Computed values

[r2SCAN+U] Ti₅B₁₂O₂₆ (space group C2): mass density = 3.68 g/cc
[r²SCAN] Ag2CdSiTeS3 (space group Cm): mass density = 4.98 g/cc, decomposition energy ΔE_d (compound minus competing phases) = 72 meV atom⁻¹, E_coh per atom = 3.28 eV/atom
[r²SCAN] BaS2 (space group C2/c): mass density = 3.74 g/cc, decomposition energy ΔE_d (compound minus competing phases) = -8 meV atom⁻¹, E_coh per atom = 4.32 eV/atom; vs experiment: density = 3.84 g/cm³ (YbS2 type, single crystal, X-ray density, X-ray diffraction)
[r²SCAN] Zn2SnSiAs4 (space group I-4): mass density = 5.14 g/cc, decomposition energy ΔE_d (compound minus competing phases) = 7 meV atom⁻¹, E_coh per atom = 3.06 eV/atom
[vdW-DF3-opt2] La₂AsCl₂ (space group R3̄m): mass density = 4.81 g/cc, decomposition energy ΔE_d (compound minus competing phases) = 12 meV atom⁻¹, DOS(E_F) = 0.36 per eV per atom
[GGA-PBEsol] Ni₂BeSi (space group Fm3̄m): mass density = 6.57 g/cc, decomposition energy ΔE_d (compound minus competing phases) = -29 meV atom⁻¹, DOS(E_F) = 0.41 per eV per atom
[r2SCAN+rVV10] CoSiSe (space group P2₁/c): mass density = 6.27 g/cc, E_coh per atom = 4.44 eV/atom
[r²SCAN] ordered Hg₀.₂₅Cd₀.₅Zn₀.₂₅Sb (space group Pc): mass density = 7.20 g/cc, decomposition energy ΔE_d (compound minus competing phases) = 39 meV atom⁻¹, E_coh per atom = 1.83 eV/atom
[r²SCAN] Li₂O (space group I4₁/amd): mass density = 1.55 g/cc, decomposition energy ΔE_d (compound minus competing phases) = 100 meV atom⁻¹, E_coh per atom = 3.88 eV/atom; vs experiment: Li2O (Fm-3m): density = 2 g/cm³ (293 K), cohesive energy = 4.033 eV per atom
[r²SCAN] Ti₅Ge₂Si (space group I4/mcm): mass density = 5.51 g/cc, decomposition energy ΔE_d (compound minus competing phases) = 5 meV atom⁻¹, E_coh per atom = 5.24 eV/atom, DOS(E_F) = 0.59 per eV per atom
[r2SCAN+U] MgCoMnF6 (space group P42nm): mass density = 3.91 g/cc, decomposition energy ΔE_d (compound minus competing phases) = 6 meV atom⁻¹
[DFT-LDA] Sc₆Ti₂O₁₃ (space group Amm2): mass density = 3.70 g/cc, decomposition energy ΔE_d (compound minus competing phases) = 41 meV atom⁻¹
[r²SCAN] In₂Ga₄O₉ (space group P6₃/mcm): mass density = 6.55 g/cc, decomposition energy ΔE_d (compound minus competing phases) = 25 meV atom⁻¹, E_coh per atom = 4.77 eV/atom
[r2SCAN+rVV10] HfSBr (space group R3m): mass density = 6.93 g/cc, decomposition energy ΔE_d (compound minus competing phases) = 156 meV atom⁻¹, E_coh per atom = 5.28 eV/atom, DOS(E_F) = 0.48 per eV per atom
[r2SCAN+rVV10] NaBiW₂O₈ (space group P1̄): mass density = 7.70 g/cc, decomposition energy ΔE_d (compound minus competing phases) = 16 meV atom⁻¹, E_coh per atom = 5.79 eV/atom
[r²SCAN] Mg₈TiSn₇N₁₆ (space group P1): mass density = 4.90 g/cc, decomposition energy ΔE_d (compound minus competing phases) = 16 meV atom⁻¹, E_coh per atom = 4.30 eV/atom
[r²SCAN] YAsO3 (space group P21/c): mass density = 5.27 g/cc, decomposition energy ΔE_d (compound minus competing phases) = 2 meV atom⁻¹, E_coh per atom = 5.76 eV/atom
[r²SCAN] Ti₆C₅ (space group C2/m): mass density = 4.72 g/cc, decomposition energy ΔE_d (compound minus competing phases) = -23 meV atom⁻¹, E_coh per atom = 7.00 eV/atom, DOS(E_F) = 0.27 per eV per atom
[r²SCAN] Mo₄Al₃Ge₅ (space group Pm): mass density = 7.26 g/cc, decomposition energy ΔE_d (compound minus competing phases) = 144 meV atom⁻¹, E_coh per atom = 4.48 eV/atom, DOS(E_F) = 0.69 per eV per atom
[r²SCAN] CsAgCuNbTe4 (space group Ama2): mass density = 5.36 g/cc, decomposition energy ΔE_d (compound minus competing phases) = -4 meV atom⁻¹, E_coh per atom = 3.48 eV/atom
[r²SCAN] TmOsH₅ (space group Cmcm): mass density = 10.32 g/cc, decomposition energy ΔE_d (compound minus competing phases) = -77 meV atom⁻¹
[r²SCAN] Al₂GeO₅ (space group Pnnm): mass density = 3.79 g/cc, decomposition energy ΔE_d (compound minus competing phases) = 22 meV atom⁻¹, E_coh per atom = 5.90 eV/atom
[r²SCAN] tetragonal PbTiO₃: mass density = 7.60 g/cc, decomposition energy ΔE_d (compound minus competing phases) = -28 meV atom⁻¹, E_coh per atom = 5.73 eV/atom; vs experiment: density = 7.9 g/cm³ (single crystal)
[r²SCAN] Rb₂GaTi(AsO₄)₃ (space group Cc), no spin: mass density = 4.16 g/cc, E_coh per atom = 4.54 eV/atom
[r²SCAN] Rh₈ZnGeSi₂ (space group Pm): mass density = 10.51 g/cc, decomposition energy ΔE_d (compound minus competing phases) = 35 meV atom⁻¹, E_coh per atom = 5.39 eV/atom, DOS(E_F) = 0.64 per eV per atom
[r²SCAN] Cs₃CuSiSe₄ (space group Cm): mass density = 4.20 g/cc, decomposition energy ΔE_d (compound minus competing phases) = 28 meV atom⁻¹, E_coh per atom = 3.36 eV/atom
[r2SCAN+rVV10] rhombohedral As₂Te₃: mass density = 6.22 g/cc, decomposition energy ΔE_d (compound minus competing phases) = 15 meV atom⁻¹, E_coh per atom = 2.70 eV/atom; vs experiment: As2Te3 (C2/m): cohesive energy = 2.64 eV per atom (heats of formation); As2Te3 (monoclinic, C2/m): density = 6 g/cm³ (single crystal, 293 K)
[r²SCAN] TiNb₂ (space group I4/mmm): mass density = 7.31 g/cc, E_coh per atom = 5.79 eV/atom, DOS(E_F) = 1.883 per eV per atom
[r2SCAN+U] KMnVO₄ (space group R3̄): mass density = 3.11 g/cc, decomposition energy ΔE_d (compound minus competing phases) = -25 meV atom⁻¹
[r²SCAN] Ba₂La₄Mg₃HfTa₂O₁₈ (space group P2₁/c): mass density = 7.29 g/cc, decomposition energy ΔE_d (compound minus competing phases) = 13 meV atom⁻¹, E_coh per atom = 6.74 eV/atom
[r²SCAN] MgMnPd (space group P4/mmm): mass density = 6.30 g/cc, decomposition energy ΔE_d (compound minus competing phases) = 52 meV atom⁻¹, E_coh per atom = 3.44 eV/atom, DOS(E_F) = 0.45 per eV per atom
[r²SCAN] AgSe (space group F4̄3m): mass density = 6.02 g/cc, decomposition energy ΔE_d (compound minus competing phases) = 189 meV atom⁻¹, E_coh per atom = 2.62 eV/atom, DOS(E_F) = 0.92 per eV per atom